Computed values

With HSE06 ΔSCF on r2SCAN+rVV10 geometries, we obtain for an N atom (in a molecule with no bond to the surface; bonded to H, C and Si; accepting an H bond from O) of intact adsorbed SiH2(NHtBu)2 on hydroxylated α-Al2O3(0001), with 15.3 bridging OH per nm² (coverage 0.73 per nm²) (remark: its lab check passed, but had no case like this) a N 1s binding energy (referenced to the vacuum level of the adsorbate-free surface, calibrated to one measured line) of 402.91 eV.
Calculations on the Si_Al-O_N complex in wurtzite aluminum nitride (charge -1, spin 1/2, about Cs symmetry, nucleus: O with 3 Al at 1.75 to 1.82 Å, part of the defect, 2.73 Å from the atom with the most spin) with HSE06 yield a ¹⁷O isotropic hyperfine coupling constant of 6.72 MHz, an anisotropic ¹⁷O hyperfine coupling constant b (A∥ = a + 2b) of -3.89 MHz, a CQ(¹⁷O) of 3.78 MHz, an electric field gradient asymmetry parameter of 0.33, a spin density integrated over the atom's Voronoi cell of 0.021 electrons and a local s-channel spin population (PAW-sphere projection) of -0.001 electrons.